Calculated properties

We ran r2SCAN+rVV10//rev-vdW-DF2 on the reaction MoH2Cp2* → MoH2(cyclo[CCHCHCHCH])(Cp)* + H* on Si-terminated tetragonal MoSi2(112) precovered with 4.8 CH3 per nm² (1.65 nm² cell) (remark: the same calculation in rev-vdW-DF2 missed its lab check on clean surfaces' barriers; it binds differently on the clean surface) and found that its energy of the transition state less that on the clean surface, both relative to the gas is 1.26 eV.
When PCH3* dissociation to CH3* + P* at the (111) surface of copper is calculated with r2SCAN+rVV10//rev-vdW-DF2 (remark: the same calculation in rev-vdW-DF2 missed its lab check), the activation barrier from the adsorbed reactant is 1.37 eV.
When a complex of one oxygen vacancy and 2 hydrogen atoms near the interface of HfO2 on Ge(001) (0.4 Å into amorphous HfO2 from interface 1, the upper Ge(001) face against HfO2) is calculated with r2SCAN (remark: one site in one model; one charge is only metastable; the passivant doesn't stay bonded at the defect; includes a wider rearrangement of the stack; the same calculation in HSE06 missed its lab check), the transition level above valence band of Ge (+2/+1) is 0.65 eV.
When an F atom (bonded to S; one of 5 alike) of intact adsorbed SF6 on bare β-Si3N4(0001) (coverage 0.67 per nm²) is calculated with r2SCAN on r2SCAN+rVV10 geometries (remark: the surface is metastable, as it has a lower form; at best metastable, as a reacted form is lower), the Bader charge of F (ground state) is -0.66 e and the range of the initial-state F 1s shifts over the like atoms (highest less lowest) is 0.21 eV.
We ran G0W0@ωB97X-D3(BJ)//ωB97X-D3(BJ) on gaseous Ni(CO)2(NMe3) (name: dicarbonyl(trimethylamine)nickel) (remark: not checked against measurements) and found that its binding energy of occupied level 1 (counted from the highest, with levels of like energy grouped) is 7.0 eV, its binding energy of occupied level 2 (counted from the highest, with levels of like energy grouped) is 7.2 eV, its binding energy of occupied level 3 (counted from the highest, with levels of like energy grouped) is 7.2 eV, its binding energy of occupied level 4 (counted from the highest, with levels of like energy grouped) is 7.3 eV, its binding energy of occupied level 5 (counted from the highest, with levels of like energy grouped) is 7.7 eV and its binding energy of occupied level 6 (counted from the highest, with levels of like energy grouped) is 10.8 eV.
We ran r2SCAN on HSE06 geometries on a complex of a substitutional copper impurity at the zinc site and a substitutional lithium impurity at the zinc site in zinc(II) oxide (charge -1, spin 1/2, about Cs symmetry, nucleus: Zn with 4 O at 1.97 to 1.98 Å, 3.25 Å from the atom with the most spin, mean of 2 alike) and found that its quadrupole coupling eQVzz/h of ⁶⁷Zn is -0.67 MHz and its net spin on the atom (in its Voronoi cell) is 0.004 electrons.
When a substitutional magnesium impurity at the tin site in rutile stannic oxide is calculated with DD-RSH-CAM (remark: this charge state isn't settled), the displacement of the Mg atom from the lattice site (charge +1) is 0.19 Å, the distance from the Mg atom to its nearest neighbour, O (charge 0) is 2.08 Å and the displacement of the Mg atom from the lattice site (charge 0) is 0.02 Å.
We ran PBE0-D3(BJ)/SMD//B3LYP-D4 on water attack on cluster-modeled SiGe (Ge(SiH3)(OH)2-SiH3) with Ge-Si bond rupture in aqueous solution (associative route in pure H₂O, 4 explicit waters in addition to the reactants) (remark: this method missed its lab check; ωB97M-V's barriers for Ge and SiGe are far above those from measured etch rates) and found that its Gibbs energy barrier at 25 °C (largest rise from the reactants or any minimum reached first) is 144.8 kJ/mol and its log10 of the Eyring rate per bond in s⁻¹ (25 °C, in pure water) is -12.6.
We ran r2SCAN+rVV10 on an MFM capacitor at 0 V (ferroelectric: Pca21 Hf0.5Zr0.5O2 (001), both electrodes: Si-terminated CoSi2 (001)) (8 cation planes thick, ordered alloy, fluorite-type CoSi2 strained to fit the film, abrupt single-domain model, polarization counted from cubic fluorite, with 1/2 O removed for each outermost cation at its top interface, polarized away from the top interface, planes counted from the interface that the polarization points away from) (remark: not checked against measurements; the electrode is strained by up to 5.1%) and found that its out-of-plane polar cation-anion offset in cation plane 2 is 0.27 Å, its out-of-plane polar cation-anion offset in cation plane 3 is 0.28 Å, its out-of-plane polar cation-anion offset in cation plane 4 is 0.28 Å, its out-of-plane polar cation-anion offset in cation plane 5 is 0.28 Å, its out-of-plane polar cation-anion offset in cation plane 6 is 0.29 Å and its out-of-plane polar cation-anion offset in cation plane 7 is 0.27 Å.
When interstitial iron in alpha-aluminum oxide (within the relaxation time approximation at 300 K, 1 × 10^20 defects per cm^3, each with charge +1 and 3 unpaired electrons, no scattering by free carriers) is calculated with r2SCAN + T-matrix and Boltzmann transport (remark: this method missed its lab check on dopants that give free carriers; the defect's scattering is probably a little low; leaves out scattering by the defect's spin or reorientation), the phonon frequency (below which 50% of the heat is carried) is 3.9 THz and the phonon mean free path (below which 50% of the heat is carried) is 52 nm.
We ran r2SCAN on a complex of a substitutional nitrogen impurity at the oxygen site and a substitutional titanium impurity at the hafnium site in ordered Hf0.5Zr0.5O2 [No. 7] (polar o-phase, (001) planes stacked Hf/Zr/Hf/Zr, q = +1, O site with 2 × d(Hf–O) of 2.04–2.14 Å and 1 × d(Zr–O) of 2.17 Å) (remark: such values missed their lab check) and found that its initial-state O 1s binding-energy shift from the perfect crystal (one atom 1.4 Å from the defect's centre) is 2.20 eV, its initial-state O 1s binding-energy shift from the perfect crystal (one atom 2.1 Å from the defect's centre) is 0.34 eV, its initial-state O 1s binding-energy shift from the perfect crystal (one atom 2.2 Å from the defect's centre) is 0.01 eV, its initial-state O 1s binding-energy shift from the perfect crystal (one atom 2.5 Å from the defect's centre) is 0.39 eV, its initial-state O 1s binding-energy shift from the perfect crystal (one atom 2.8 Å from the defect's centre) is 0.16 eV and its initial-state O 1s binding-energy shift from the perfect crystal (one atom 3.0 Å from the defect's centre) is 0.28 eV.
When the reaction Ni(dmap)2(g) + 5 AlH3(N(CH3)3)(g) → NiAl3(s) + 2 AlH2(dmap)(g) + 5 N(CH3)3(g) + 11/2 H2(g) (dmap: 1-dimethylamino-2-propoxide) is calculated with r2SCAN+rVV10//rev-vdW-DF2 (remark: this method missed its lab check, putting depositions too far uphill), the electronic reaction energy is -3.70 eV, the reaction free energy with each gas at 1 bar (200 °C) is -7.96 eV, the reaction free energy with each gas at 1 bar (300 °C) is -8.78 eV and the reaction free energy with each gas at 1 bar (400 °C) is -9.60 eV.
When Mg on Hf's site next to S on O's site in monoclinic HfO2 [P21/c] (charge +1, spin 1/2, on the O site with 3 Hf at a mean 2.08 Å, about C1 symmetry, nucleus: S with 1 O at 1.61 Å, 1 Mg at 2.43 Å and 2 Hf at 2.70 to 2.95 Å, part of the defect and with the most spin) is calculated with DD-PBE0 on HSE06 geometries (remark: this charge is never the stable one), the quadrupole coupling eQVzz/h of ³³S is 52.0 MHz and the net spin on the atom (in its Voronoi cell) is 0.601 electrons.
When an O atom (bonded to 2 Ga and 1 Zn; 3.57 Å from the defect) at an O vacancy (charge 0; the missing O was bonded to 2 Ga and 1 Zn; nearest metals Ga at 1.0 Å, Ga at 2.0 Å, Zn at 2.4 Å, Zn at 3.1 Å and Zn at 3.6 Å) in a-InGaZnO (In:Ga:Zn = 1:3:6) is calculated with HSE06 on r2SCAN geometries (remark: such values missed their lab check; a learned potential made the glass), the quadrupole coupling C_Q of ¹⁷O is 5.02 MHz.
We ran r2SCAN on a complex of a substitutional nitrogen impurity at the oxygen site and a substitutional titanium impurity at the magnesium site in magnesia (charge 0, C4v symmetry, local vibrational mode: the only one, mainly a stretch of Ti-N) (remark: its lab check passed, but had no case like this) and found that its harmonic wavenumber is 780 cm-1, its harmonic wavenumber (¹⁵N in place of ¹⁴N at the defect's N) is 761 cm-1 and its harmonic wavenumber (⁴⁶Ti in place of ⁴⁸Ti at a Ti 1.89 Å from the defect's N) is 781 cm-1.
When a complex of the germanium vacancy and interstitial oxygen in zinc-blende Si0.5Ge0.5 (an ordered alloy, charge 0, C2v symmetry, local vibrational mode: the highest of 5, an asymmetric Si-O-Si stretch) is calculated with r2SCAN, the share of the mode's kinetic energy (on the defect's O) is 0.78, the share of the mode's kinetic energy (on a Si 1.69 Å from the defect's O, the higher in share of 2 such) is 0.11, the share of the mode's kinetic energy (on a Si 1.69 Å from the defect's O, the lower in share of 2 such) is 0.11 and the angle of the motion from a ⟨110⟩ direction (for the defect's O) is 0 degrees.